Simulation summary

K2NaZnF6 in I4/m / PET-MAD-S 1.6 (machine-learned potential) (remark: doubtful) / energy of formation: -2.7 eV/atom